Simulation summary

Task: estimate the GGA-PBEsol result for the band of the Hf-Cl stretch of Cl bonded to Hf (2 modes per cell) at the reacting site after the step O-HfCl3* + tBuOH → O-HfCl2(OtBu)* + HCl (earlier: HfCl4 binds at O-H and loses Cl as HCl) on α-cristobalite SiO$_2$(101) with a single-silanol density of 4.9 nm⁻² (cell area 1.6 nm²) (remark: not checked against measurements; the product may have lower forms; less sure, as it couples to atoms that were held).
Answer: IR band intensity per simulation cell (electric field along the surface normal) 27 km/mol

Q: What does LDA give for Pca2₁ Hf$_{0.5}$Zr$_{0.5}$O$_2$ with 12.5% Ti on the cation sites ((111) film, +2% biaxial strain, Hf$_{14}$Zr$_{14}$Ti$_4$O$_{64}$ SQS cell, single domain, axis 1 = long axis, axis 3 ∥ P (fluorite reference)) (remark: not checked against measurements)?
A: The stiffness matrix element C11 is 241 GPa, the stiffness matrix element C22 is 357 GPa, the stiffness matrix element C33 is 354 GPa, the stiffness matrix element C23 is 100 GPa, the stiffness matrix element C13 is 49 GPa and the stiffness matrix element C12 is 78 GPa.

Q: What does HSE06 give for Ge on Si's site next to Mg on Si's site in beta-Si3N4 (P63/m) (charge -1, spin 1/2, about Cs symmetry, nucleus: Si with 4 N at 1.73 to 1.74 Å, 3.31 Å from the atom with the most spin, mean of 2 alike) (remark: the isotropic part lacks core polarization)?
A: The smallest-magnitude principal value of the ²⁹Si hyperfine tensor is 1.87 MHz, the intermediate-magnitude principal value of the ²⁹Si hyperfine tensor is 3.53 MHz and the largest-magnitude principal value of the ²⁹Si hyperfine tensor is 3.65 MHz.

Q: What does r2SCAN+rVV10 give for layered hexagonal (held flat) ZnO with Cd on 8.33% of the cation sites (clamped to the wurtzite phase's (0001) plane at +3% biaxial strain, one quasi-random Zn44Cd4O48 cell)?
A: The effective CN of Zn is 3.7, the mean Zn bond length is 1.958 Å, the effective CN of Cd is 4.4, the mean Cd bond length is 2.176 Å, the effective CN of O is 3.7 and the mean O bond length is 1.969 Å.

Q: What does r²SCAN give for an O atom (bonded to 2 Ga and 1 Zn; 3.33 Å from the defect) at interstitial H (charge +1; as a hydroxyl; nearest metals Ga at 2.3 Å, Ga at 2.6 Å, Ga at 2.7 Å, Ga at 3.1 Å and Ga at 3.3 Å) in amorphous Ga-Zn oxide (Ga:Zn = 2:1) (remark: not checked against measurements; a learned potential made the glass; includes a lasting rearrangement of the glass; without the cell's charged background, about 0.2 eV higher per unit of positive charge; with the core hole its sign may differ)?
A: The initial-state O 1s core-level shift (CLS) from the mean O binding energy in the defect-free film is -0.09 eV and the change in the atom's initial-state O 1s binding energy on introducing the defect is -0.15 eV.

Q: What does TASK on r2SCAN geometries give for MgZnO2 (Pmc21) with Sb on 12.5% of the Zn sites (2.6×10²¹ cm⁻³) (ordered alloy, periodic array of neutral dopants, at the undoped r2SCAN lattice, site symmetry m, no spin-orbit coupling) (remark: not checked against measurements; the host is distorted throughout the cell; another form is close in energy, and other methods may prefer it)?
A: The calculated mean energy of the minority-spin Sb s level in the gap (above the valence band edge) is 1.37 eV, the calculated bottom of the minority-spin Sb s level in the gap (above the valence band edge) is 1.14 eV, the calculated top of the minority-spin Sb s level in the gap (above the valence band edge) is 1.47 eV, the filling of the minority-spin Sb s level in the gap is 100 % and the share on Sb of the minority-spin Sb s level in the gap is 27 %.

Q: What does r2SCAN on HSE06 geometries give for a complex of scandium incorporated on the hafnium sublattice and a hydrogen interstitial defect ($\mathrm{Sc_{Hf}}$–$\mathrm{H_{i}}$) in baddeleyite-type HfO$_2$ (charge +1, spin 1/2, about C1 symmetry, nucleus: Sc with 7 O at 2.10 to 2.27 Å and 1 H at 2.27 Å, part of the defect, 2.27 Å from the atom with the most spin) (remark: not checked against measurements)?
A: The e²qQ/h of ⁴⁵Sc is 10.2 MHz.

Task: estimate the PBEsol on HSE06 geometries result for W on Hf's site next to a vacancy of Zr in HfZrO4 (Pc) (polar orthorhombic phase, Hf and Zr in alternate (001) planes, charge -3, spin 1/2, about C1 symmetry).
Answer: total spin population on the Hf atoms 0.01 electrons, total spin population on the O atoms 0.24 electrons, total spin population on the W atoms 0.69 electrons and total spin population on the Zr atoms 0.06 electrons

Task: estimate the r2SCAN with a full core hole result for an O atom (neighbours Ga at 1.87 Å (which has 4 O), Ga at 1.88 Å (4 O), In at 2.21 Å (5 O)) in non-crystalline InGaZnO$_4$ formed by cooling at 3 kelvin per picosecond (defect-free quenched configuration #6, spectral broadening 1 eV, measured ZnO peak used as the energy calibration standard) (remark: such values missed their lab check; a learned potential made the glass).
Answer: rising-edge energy at 0.25 Mb in the O K-edge absorption spectrum 532.25 eV, O K-edge XAS intensity-weighted average energy (IWAE, 528–548 eV) 538.54 eV, energy of the 1st of 2 peaks in the oxygen K-edge X-ray absorption spectrum 533.8 eV and energy of the 2nd of 2 peaks in the O K-edge XANES 538.7 eV

Task: estimate the r2SCAN on HSE06 geometries result for a complex of fluorine incorporated on the oxygen sublattice and the yttrium vacancy ($\mathrm{F_{O}}$–$\mathrm{V_{Y}}$) in cubic O$_3$Y$_2$ (charge -1, spin 1/2, on the Y site with 6 O at a mean 2.28 Å, about C1 symmetry, nucleus: Y with 6 O at 2.11 to 2.40 Å, 2.4 Å from the atom with the most spin) (remark: this charge is never the stable one; the isotropic part lacks core polarization).
Answer: ⁸⁹Y Fermi contact coupling a$_{iso}$ 5.33 MHz and anisotropic ⁸⁹Y hyperfine parameter b (A∥ = a + 2b) -0.89 MHz

Q: What does PBEsol ΔSCF on r2SCAN+rVV10 geometries give for a surface Al atom (bonded to 3 N, and to Cl of the adsorbate; 1.7 Å below the adsorbate-free surface's top heavy atom) beside reacted SiH2Cl2 (split into ClH2Si (on Al and F) and Cl (on Al)) on partially F-terminated AlN(0001) (three F to every four top Al atoms) (surface concentration Γ = 1.00 nm⁻²) (remark: its lab check passed, but had no case like this; the slab has an unscreened polarization field; the slab's own field lowers the top's lines by roughly 0.55 eV against the substrate's; its calibration, in a metal, may not carry over; other products may be lower)?
A: The E$_B$(Al 2p3/2) (adsorbate-free surface E$_{vac}$ = 0, calibrated to one experimental line) is 79.69 eV.

Task: estimate the r2SCAN with half a core hole result for an O atom (neighbours Zn at 1.99 Å (which has 5 O), In at 2.18 Å (5 O), In at 2.24 Å (5 O), In at 2.26 Å (6 O)) in amorphous oxide with a metal composition of In:Ga:Zn = 2:1:2 (defect-free quenched configuration #6, spectral broadening 1 eV, measured ZnO peak used as the energy calibration standard) (remark: not checked against measurements; a learned potential made the glass).
Answer: O K-edge XAS peak cross-section (1st of 3 peaks) 1.20 Mb, O K-edge XAS peak cross-section (peak 2 of 3) 0.84 Mb and O K-edge XANES peak cross-section (peak 3 of 3) 0.45 Mb